Formula, Symmetry, System, experimental value, Theory, Remark, Result
Cu4S3Se, P3m1, at 3 GPa, -, DFT (PBEsol), -, atomic volume 17.0 Å³ per atom
gray tin (tin), -, -, bulk modulus = 42.6 GPa (α (diamond cubic)), DFT (PBEsol), -, bulk modulus K 43 GPa
10H-zinc sulfide, -, -, ZnS (phase not stated): electron mass = 0.28 m_e (at Γ), DFT-LDA, -, effective mass of electrons 0.17 m0
TaSiCSn, Pmm2, -, -, DFT (PBEsol), -, atomic volume 16.5 Å³ per atom
Hf3Zr3AlPb intermetallic, R-3, -, -, SevenNet-l3i5 (machine-learned potential), -, lowest optical phonon frequency at Γ (imaginary shown as negative) 44.21 cm^-1
thortveitite-type yttrium disilicate, -, -, -, DFT (r2SCAN), -, calculated bandgap 5.44 eV
Ni4FePt3, I4/mmm, -, -, DFT (PBEsol), -, magnetization M 0.84 μB per atom
ZnCdSn2O6 (zinc cadmium tin oxide), R3, +3.6% [0001] uniaxial strain, -, HSE06@PBE, -, calculated bandgap 2.63 eV
Ag2PbGeSe4, Ama2, -, -, DFT (PBEsol), -, ΔE_f -0.24 eV per atom
MgSc2C2 (magnesium scandium carbide), P-6m2, -1% (0001) biaxial strain, -, AM05, doubtful: the gap is so narrow that the bands may be crossed or inverted, "calculated direct gap E_g,dir 0.120 eV"
Al3NPSb, P3m1, +1.5% [11-20] uniaxial strain, -, MACE-MPA-0 (machine-learned potential), -, energy difference ΔE with respect to the unstrained lattice 0.677 meV per atom; axial stress under uniaxial loading (tensile positive) 0.758 GPa
WMo3S8, -, "sheet, +4.5% uniaxial strain along a shortest lattice vector", -, DFT (r2SCAN), -, in-plane strain perpendicular to the loading direction -1.188 %